Simulation summary

PET-OMAD-S (machine-learned potential) gives Y3ZrRh4 [P4/mmm] ((001) plane strained biaxially by +2%) an energy relative to the unstrained structure of 5.898 meV/atom and a ⟨σ_∥⟩ (tension positive) of 2.463 GPa.

MACE-MPA-0 (machine-learned potential) gives Mo2InGaO8 [Imm2] (shear strain of +1.5% between the [001] and [010] directions) an energy relative to the unstrained structure of 0.695 meV/atom and a shear stress of 1.250 GPa.

SevenNet-0 (machine-learned potential) predicts that Ru5Rh [C2/m] ((001) plane strained biaxially by +2.4%) has an energy relative to the unstrained structure of 8.055 meV/atom and a ⟨σ_∥⟩ (tension positive) of 3.894 GPa.

DFT (r2SCAN) predicts that Sn4CGe3 [P3m1] (shear strain of +1.8% between the [0001] and [1-100] directions) has an energy relative to the unstrained structure of 0.682 meV/atom and a shear stress of 0.511 GPa.

SevenNet-l3i5 (machine-learned potential) gives SrMnIrAs2 [F222] (under uniaxial strain of -1.6% in the [001] direction) an energy relative to the unstrained structure of 1.032 meV/atom and a uniaxial normal stress (compression negative) of -0.998 GPa.

DFT (r2SCAN) gives MnPt3 [P4/mmm] (+1.6% biaxial strain in the (001) plane) (remark: doubtful) an energy relative to the unstrained structure of 6.747 meV/atom.

PET-OMAD-S (machine-learned potential) gives CuAsSe4 [C2/m] (+3.6% shear strain between [100] and [010]) an energy relative to the unstrained structure of -4.965 meV/atom and a shear stress of -0.076 GPa.

PET-MAD-S 1.6 (machine-learned potential) gives PtAgCuAl [Pmmm] ((001)-plane biaxial strain: +1.6%, cell clamped out of plane) an energy relative to the unstrained structure of 7.524 meV/atom and a ⟨σ_∥⟩ (tension positive) of 5.032 GPa.

DFT-PBEsol gives stannite Cu2ZnGeS4 (+3% uniaxial deformation along [001], cell otherwise fixed) an energy relative to the unstrained structure of 5.415 meV/atom and a uniaxial normal stress (compression negative) of 3.284 GPa.

PET-OMat-S (machine-learned potential) gives Ge2SiN4 [Fd-3m] (-2.25% biaxial strain in the (001) plane, other dimensions held) an energy relative to the unstrained structure of 18.82 meV/atom and a ⟨σ_∥⟩ (tension positive) of -14.81 GPa.

hybrid DFT (HSE06) gives LaLi3Al2 [P6/mmm] (under uniaxial strain of +1% in the [11-20] direction) an energy relative to the unstrained structure of -1.881 meV/atom and a uniaxial normal stress (compression negative) of -2.090 GPa.

MACE-MPA-0 (machine-learned potential) predicts that MgCd4S4Te [R3m] (+2.4% uniaxial deformation along [0001], cell otherwise fixed) has an energy relative to the unstrained structure of 3.598 meV/atom and a uniaxial normal stress (compression negative) of 1.736 GPa.

PET-OMAD-S (machine-learned potential) gives Sc2Bi2TeSe [P4mm] ((100)-plane biaxial strain: +2%, cell clamped out of plane) an energy relative to the unstrained structure of 8.327 meV/atom and a ⟨σ_∥⟩ (tension positive) of 2.494 GPa.

DFT-PBEsol gives Sn5S2Se2Te [R3m] (+1.6% biaxial strain in the (10-10) plane) an energy relative to the unstrained structure of 3.368 meV/atom and a ⟨σ_∥⟩ (tension positive) of 1.279 GPa.

DFT-PBEsol gives antiperovskite Ba3SnO [Pm-3m] (+3.6% biaxial strain in the (110) plane, other dimensions held) an energy relative to the unstrained structure of 23.34 meV/atom and a ⟨σ_∥⟩ (tension positive) of 3.086 GPa.

DFT (r2SCAN) predicts that Ag5Au2 [I4/mmm] ((100) plane strained biaxially by +2%) has an energy relative to the unstrained structure of 8.179 meV/atom and a ⟨σ_∥⟩ (tension positive) of 3.706 GPa.

PET-MAD-S 1.6 (machine-learned potential) gives spinel ZnTi2O4 ((111) plane strained biaxially by -2%) an energy relative to the unstrained structure of 6.082 meV/atom and a ⟨σ_∥⟩ (tension positive) of -4.585 GPa.

PET-OMat-S (machine-learned potential) gives SrRuO3 [Pnma] (shear strain of +2.25% between the [100] and [010] directions) an energy relative to the unstrained structure of 1.302 meV/atom and a shear stress of 1.524 GPa.

PET-OMat-S (machine-learned potential) gives Pb4Sn3S7 [Imm2] (under uniaxial strain of -3% in the [100] direction) an energy relative to the unstrained structure of 3.757 meV/atom and a uniaxial normal stress (compression negative) of -1.508 GPa.

MACE-MPA-0+D3(BJ) (machine-learned potential) predicts that Cd4Zn4Se7Te [P3m1] (shear strain of +2.25% between the [11-20] and [0001] directions) has an energy relative to the unstrained structure of 0.457 meV/atom and a shear stress of 0.243 GPa.

r²SCAN-L gives In2Al5Sb6As [R3m] ((0001) plane strained biaxially by -4.5%) an energy relative to the unstrained structure of 45.58 meV/atom and a ⟨σ_∥⟩ (tension positive) of -5.759 GPa.

PET-OMAD-S+D3(BJ) (machine-learned potential) gives In2AlTeSe2 [Cm] ((001) plane strained biaxially by -3%) an energy relative to the unstrained structure of 14.19 meV/atom and a ⟨σ_∥⟩ (tension positive) of -2.838 GPa.

PET-OMat-S (machine-learned potential) predicts that Rb2MoWCl12 [R-3m] ((0001) plane strained biaxially by +3%) has an energy relative to the unstrained structure of 1.503 meV/atom and a ⟨σ_∥⟩ (tension positive) of 0.226 GPa.

DFT-PBEsol gives SiGeS4 [I-4] ((100) plane strained biaxially by -2%) an energy relative to the unstrained structure of 4.690 meV/atom and a ⟨σ_∥⟩ (tension positive) of -1.459 GPa.